First-principles data

Crystal & Symmetry & System & Theory & WF [eV] \\
\hline
orthorhombic CrGaB(010) surface & Cmcm, No. 63 & - & r²SCAN & 4.5 \\
Pr2TiN3 & C2/c & (010) surface & r²SCAN & 2.3 \\
Zr5Pt2In4 & Pnma & (011) surface & r²SCAN & 4.0 \\
monoclinic ordered PtGe$_{0.5}$Si$_{0.5}$(111) surface & P2$_1$/m, No. 11 & - & r²SCAN & 5.0 \\
Cu15O8 & R-3m & (0001) surface & r²SCAN & 5.2 \\
tetragonal LaB$_3$N(112) surface & I4/mmm, No. 139 & - & r²SCAN & 3.3 \\
Ba13Au14As14 & P-3 & (01-11) surface & r²SCAN & 3.5 \\
LuCoSi & Pnma & (201) surface & r²SCAN & 3.8 \\
tetragonal TbNiRhAs$_2$(103) surface & P4/nmm, No. 129 & no spin & r²SCAN & 4.3 \\
tetragonal SrHfPd$_2$(001) surface & P4/mmm, No. 123 & - & r²SCAN & 2.1 \\
cubic MoFeSn(110) surface & F$\bar{4}$3m, No. 216 & no spin & r²SCAN & 4.5 \\
Rh2InAl & P4/mmm & (001) surface & r²SCAN+rVV10 & 4.0 \\
tetragonal Lu$_3$Ag$_2$Zn$_2$(105) surface & I4/mmm, No. 139 & - & r²SCAN & 3.8 \\
tetragonal RhPb$_2$(211) surface & I4/mcm, No. 140 & - & r²SCAN & 4.1 \\
cubic Cd$_3$Sn(110) surface & Pm$\bar{3}$m, No. 221 & - & r²SCAN & 4.1 \\
Heusler Pd$_2$TiAl(110) surface & Fm$\bar{3}$m, No. 225 & - & r²SCAN & 4.3 \\